{"formula": "PtNiAl2", "sg": "Fm-3m, #225", "xc": "EAM (force field)", "average volume per atom [Å^3/atom]": 13.8}